formula & case & theory & remark & conduction band minimum below the vacuum level [eV] \\
\hline
TiHf3Se8 & nanosheet, +0.5% uniaxial strain in its plane, at right angles to a shortest lattice vector & DFT (PBEsol) & - & 5.32 \\
Mo2SeTe3 & nanosheet & optB88-vdW & doubtful & 3.82 \\